DFT results

Formula  Symmetry  Case  Method  Result
Al3AsGaP3  R3m, rhombohedral  on the lattice of GaAl3P3Sb  PBEsol  hole effective mass (harmonic mean over directions) 0.257 m0; VRH shear modulus G 44.11 GPa; Hill-averaged Young's modulus 107.1 GPa; elastic stiffness coefficient c11 127.7 GPa; elastic stiffness coefficient c12 33.07 GPa
BaLa2MgS5  I4/mcm, tetragonal  -1% uniaxial strain along [110]  PBEsol  hole effective mass (harmonic mean over directions) 0.687 m0; strain energy per atom 0.699 meV per atom; σ_uniaxial (tensile > 0) -0.896 GPa